Simulation summary

| compound | space group | theory | result |
|---|---|---|---|
| Y6RuZn5 | Cmmm | DFT (r2SCAN) | nearest neighbours (Y–Ru) 2.97 Å; nearest neighbours (Y–Zn) 3.02 Å |
| Co₅NiPt₄ | Pmmm | DFT (r2SCAN) | sizes of spin moments (with spin-orbit coupling, Co) 2.14 μB; sizes of spin moments (with spin-orbit coupling, Ni) 0.85 μB; sizes of spin moments (with spin-orbit coupling, Pt) 0.39 μB; net spin moment (with spin-orbit coupling) 12.33 μB per formula unit |
| Y₃PtGa₅ | P-62m | DFT (r2SCAN) | energy of formation -0.9 eV/atom |
| CaCo₂GeAs | I4mm | DFT (r2SCAN) | field gradient Vzz (As) 10.1 ×10²¹ V/m²; field gradient's asymmetry (As) 0.04; quadrupole coupling size (As) 76.0 MHz; highest NQR line (As) 38.0 MHz |
| Cu₂Au | I4/mmm | DFT (r2SCAN) | electrons per atom (filled shells, Cu 3d) 9.8; band centre from the Fermi level (filled shells, Cu 3d) -2.70 eV; electrons per atom (filled shells, Au 5d) 9.8; band centre from the Fermi level (filled shells, Au 5d) -4.86 eV |
| Sc8As3Se4S | R-3m | DFT (r2SCAN) | plasma frequency 3.86 eV; rms Fermi velocity 5.12 ×10⁵ m/s; resistivity times mean free path 18.1 ×10⁻¹⁶ Ω m²; lowest plasma frequency 3.31 eV; highest plasma frequency 4.10 eV; resistivity times mean free path along best axis 16.1 ×10⁻¹⁶ Ω m² |
| Cs₅PS₄Cl₂ | Amm2 | r2SCAN+rVV10 | electron density of states mass 1.5 m_e; effective density of conduction states at 300 K 4.6e+19 per cm³; distance to the next conduction band 0.86 eV; hole mass 3.8 m_e; hole density of states mass 11 m_e; effective density of valence states at 300 K 8.6e+20 per cm³ |
| Ca₂Cu₃Si | P6₃/mmc | DFT (r2SCAN) | permittivity at 633 nm (ε1) -2.0; permittivity at 633 nm (ε2) 14 |